Simulation summary

According to DFT-r2SCAN, tetragonal ScBaGeF (P4/nmm) (using the BaScSiF cell parameters) has a G_VRH of 23.28 GPa, a Hill-averaged Young's modulus of 59.48 GPa, an elastic stiffness c11 of 93.51 GPa, an elastic stiffness c12 of 22.72 GPa and an elastic stiffness c13 of 33.22 GPa.

According to MACE-MPA-0 (machine-learned potential), tetragonal Mn3Fe5 (I4/mmm) has a G_VRH of 83.77 GPa, a Hill-averaged Young's modulus of 199.3 GPa, an elastic stiffness c11 of 265.3 GPa, an elastic stiffness c12 of -23.19 GPa, an elastic stiffness c13 of 83.71 GPa and an elastic stiffness c33 of 144.8 GPa.

At the DFT-PBEsol level, tetragonal Ag2BeGeS4 (I-42m) shows a G_VRH of 26.67 GPa, a Hill-averaged Young's modulus of 71.45 GPa, an elastic stiffness c11 of 87.17 GPa, an elastic stiffness c12 of 61.99 GPa and an elastic stiffness c13 of 64.19 GPa.

According to DFT-PBEsol, tetragonal Ni3FeMn2 (P4/mmm) has a G_VRH of 119.4 GPa, a Hill-averaged Young's modulus of 302.7 GPa, an elastic stiffness c11 of 404.3 GPa, an elastic stiffness c12 of 49.71 GPa, an elastic stiffness c13 of 172.5 GPa and an elastic stiffness c33 of 368.7 GPa.

At the PET-OMAD-S (machine-learned potential) level, Zr2V2C3 (R3m) shows a G_VRH of 57.26 GPa, a Hill-averaged Young's modulus of 155.6 GPa, an elastic stiffness c11 of 358.1 GPa, an elastic stiffness c12 of 99.88 GPa, an elastic stiffness c13 of 105.0 GPa and an elastic stiffness c33 of 316.2 GPa.

According to optPBE-vdW, Sn2TiS6 (P-31m) has a G_VRH of 16.32 GPa, a Hill-averaged Young's modulus of 41.35 GPa, an elastic stiffness c11 of 104.3 GPa, an elastic stiffness c12 of 32.86 GPa, an elastic stiffness c13 of 11.48 GPa and an elastic stiffness c33 of 22.88 GPa.

At the SevenNet-0 (machine-learned potential) level, MgIn2N (P63/mmc) shows a G_VRH of 7.54 GPa, a Hill-averaged Young's modulus of 21.01 GPa, an elastic stiffness c11 of 52.31 GPa, an elastic stiffness c12 of 27.80 GPa, an elastic stiffness c13 of 26.53 GPa and an elastic stiffness c33 of 36.59 GPa.

According to PET-OMat-S (machine-learned potential), ScTi4Al5 (P4/mmm) has a G_VRH of 58.35 GPa, a Hill-averaged Young's modulus of 147.1 GPa, an elastic stiffness c11 of 161.5 GPa, an elastic stiffness c12 of 63.59 GPa, an elastic stiffness c13 of 82.14 GPa and an elastic stiffness c33 of 142.5 GPa.

At the MACE-MPA-0 (machine-learned potential) level, CdIn2GeBi4 (I-42m) shows a G_VRH of 7.90 GPa, a Hill-averaged Young's modulus of 21.87 GPa, an elastic stiffness c11 of 39.91 GPa, an elastic stiffness c12 of 29.74 GPa, an elastic stiffness c13 of 27.51 GPa and an elastic stiffness c33 of 35.69 GPa.

According to MACE-MPA-0 (machine-learned potential), NaCl-type UAs has a G_VRH of 40.36 GPa, a Hill-averaged Young's modulus of 105.3 GPa, an E − E(Pm-3m) of -136.5 meV atom⁻¹ and a Poisson's ratio νH in the Hill approximation of 0.305.

At the MACE-MPA-0 (machine-learned potential) level, orthorhombic IrMnSrAs2 (F222) shows a G_VRH of 26.48 GPa, a Hill-averaged Young's modulus of 70.68 GPa, a highest zone-center phonon frequency of the computed cell of 222.0 cm-1, a Poisson's ratio νH in the Hill approximation of 0.335, a longitudinal sound speed in the polycrystalline material of 3.674 km/s and a transverse wave speed cT in a polycrystalline solid of 1.832 km/s.

According to DFT-PBEsol, CdZn4SeTe4 (Imm2) has a G_VRH of 22.28 GPa, a Hill-averaged Young's modulus of 58.30 GPa, a Poisson's ratio νH in the Hill approximation of 0.308, a longitudinal sound speed in the polycrystalline material of 3.742 km/s and a transverse wave speed cT in a polycrystalline solid of 1.971 km/s.

According to SevenNet-0 (machine-learned potential), CrFe2Ni5 (I4/mmm) has a G_VRH of 58.36 GPa, a Hill-averaged Young's modulus of 155.7 GPa, an elastic stiffness c11 of 249.1 GPa, an elastic stiffness c12 of 77.73 GPa, an elastic stiffness c13 of 133.6 GPa and an elastic stiffness c33 of 224.9 GPa.

According to MACE-MPA-0 (machine-learned potential), RhCo2Pt2Al5 (P4/mmm) has a G_VRH of 73.16 GPa, a Hill-averaged Young's modulus of 195.7 GPa, an elastic stiffness c11 of 281.2 GPa, an elastic stiffness c12 of 145.8 GPa, an elastic stiffness c13 of 175.4 GPa and an elastic stiffness c33 of 251.7 GPa.

According to SevenNet-l3i5 (machine-learned potential), tetragonal AgSrO2 (P4/mmm) has a G_VRH of 41.56 GPa, a Hill-averaged Young's modulus of 107.0 GPa, an elastic stiffness c11 of 221.7 GPa, an elastic stiffness c12 of 79.11 GPa, an elastic stiffness c13 of 21.71 GPa and an elastic stiffness c33 of 122.5 GPa.

At the PET-OMAD-S (machine-learned potential) level, tetragonal SnRb2Br2I2 (I4/mmm) shows a G_VRH of 4.99 GPa, a Hill-averaged Young's modulus of 13.31 GPa, an elastic stiffness c11 of 36.16 GPa, an elastic stiffness c12 of 4.53 GPa, an elastic stiffness c13 of 4.54 GPa and an elastic stiffness c33 of 23.50 GPa.

According to r2SCAN+D3(BJ), trigonal AlGeS3 (P-31m) (using the InGeS3 cell parameters) (remark: doubtful: a control may not isolate what it is meant to, or may not be quite as described) has a G_VRH of 17.21 GPa, a Hill-averaged Young's modulus of 40.94 GPa, an elastic stiffness c11 of 111.8 GPa, an elastic stiffness c12 of 28.03 GPa, an elastic stiffness c13 of -1.30 GPa and an elastic stiffness c33 of 14.79 GPa.

According to MACE-MPA-0 (machine-learned potential), cubic GaYO3 (Pm-3m) has a G_VRH of 93.24 GPa, a Hill-averaged Young's modulus of 240.2 GPa, an elastic stiffness c11 of 318.2 GPa, an elastic stiffness c12 of 124.1 GPa, an elastic stiffness c44 of 90.79 GPa and a Poisson's ratio νH in the Hill approximation of 0.288.

At the DFT-PBEsol level, cubic FeRb3H6 (Fm-3m) shows a G_VRH of 12.66 GPa, a Hill-averaged Young's modulus of 32.45 GPa, an elastic stiffness c11 of 51.20 GPa, an elastic stiffness c12 of 11.65 GPa, an elastic stiffness c44 of 9.31 GPa and a maximum spin magnetic moment on a single atom of 0.930 Bohr magnetons.

At the MACE-MPA-0 (machine-learned potential) level, tetragonal Ni2PdHf3 (P4/mmm) shows a G_VRH of 36.26 GPa, a Hill-averaged Young's modulus of 100.1 GPa, an elastic stiffness c11 of 177.1 GPa, an elastic stiffness c12 of 111.9 GPa, an elastic stiffness c13 of 123.4 GPa and an elastic stiffness c33 of 182.6 GPa.

At the MACE-MPA-0 (machine-learned potential) level, rhombohedral Cr2Hf3C4N (R3m) shows a G_VRH of 150.1 GPa, a Hill-averaged Young's modulus of 373.4 GPa, an elastic stiffness c11 of 447.8 GPa, an elastic stiffness c12 of 156.1 GPa, an elastic stiffness c13 of 139.3 GPa and an elastic stiffness c33 of 419.4 GPa.

According to SevenNet-l3i5+D3(BJ) (machine-learned potential), orthorhombic GaAsO4 (C222_1) has a G_VRH of 18.63 GPa, a Hill-averaged Young's modulus of 43.21 GPa, a Poisson's ratio νH in the Hill approximation of 0.159, a longitudinal sound speed in the polycrystalline material of 3.407 km/s, a transverse wave speed cT in a polycrystalline solid of 2.168 km/s and a Debye temperature from elastic wave velocities of 290.6 K.

At the BEEF-vdW level, RhSBr (P3m1) shows a G_VRH of 13.51 GPa, a Hill-averaged Young's modulus of 34.73 GPa, an elastic stiffness c11 of 104.6 GPa, an elastic stiffness c12 of 25.93 GPa and an elastic stiffness c13 of 9.83 GPa.

At the PET-OMAD-S (machine-learned potential) level, rhombohedral Ga7P2AsSb4 (R3m) shows a G_VRH of 30.33 GPa, a Hill-averaged Young's modulus of 77.20 GPa, an elastic stiffness c11 of 101.2 GPa, an elastic stiffness c12 of 35.68 GPa, an elastic stiffness c13 of 30.61 GPa and an elastic stiffness c33 of 113.3 GPa.